An Al atom (in AlClHO; bonded to O and Cl, and to 3 O of the surface) of the adsorbed product of the step O-AlCl2* + H2O → O-AlCl(OH)* + HCl (earlier: AlCl3 monomer binds at O-H and loses Cl as HCl) on hydroxylated α-Al₂O₃(0001) surface with 15.3 bridging OH groups per nm² (at a coverage of 0.73/nm²) was studied in r2SCAN+rVV10 (remark: the product may have lower forms), where its bonded Al–O distance equals 1.78 Å, its bonded Al–Cl distance equals 2.33 Å, its d_min(Al_ads–O_surf) equals 1.73 Å, its Al-O bond length to surface (max) equals 1.99 Å and its vertical position with respect to the top non-H surface atom prior to adsorption equals 1.0 Å.
Within r2SCAN+rVV10, an Al atom (in C4H10AlO; bonded to O and C, and to 2 O of the surface) of the adsorbed product of the step O-H* + AlMe2(OiPr) → O-AlMe(OiPr)* + CH4 on OH-terminated α-cristobalite SiO₂(101) bearing 4.9 single Si–OH groups per square nanometer (at a coverage of 0.61/nm²) (remark: the product may have lower forms) is found to have a bonded Al–O distance of 1.74 Å, a bonded Al–C distance of 1.94 Å, a d_min(Al_ads–O_surf) of 1.73 Å, an Al-O bond length to surface (max) of 1.99 Å and a vertical position with respect to the top non-H surface atom prior to adsorption of 0.9 Å.